Computed values

When trigonal RhVS3 in P3 is calculated with r²SCAN+rVV10, the formation energy is -0.91 eV per atom.
We ran r²SCAN on orthorhombic Lu2RuO5 in P2_12_12_1 and found that its formation energy is -2.79 eV per atom.
When MgMn4Te5 in I4/mmm is calculated with r²SCAN+rVV10, the formation energy is -0.58 eV per atom.
When monoclinic LiSm2YTe5 in C2/c is calculated with r²SCAN, the formation energy is -1.63 eV per atom.
We ran r²SCAN on orthorhombic LaYMgO4 in Pbcm and found that its formation energy is -3.45 eV per atom.
When orthorhombic BiGa2O5 in Pnnm is calculated with r²SCAN+rVV10, the formation energy is -1.73 eV per atom.
When monoclinic CoGa2Se3 in P2_1/m is calculated with r²SCAN+rVV10, the formation energy is -0.44 eV per atom.
When monoclinic Al2Te2S in P2_1/c is calculated with r²SCAN+rVV10, the formation energy is -0.73 eV per atom.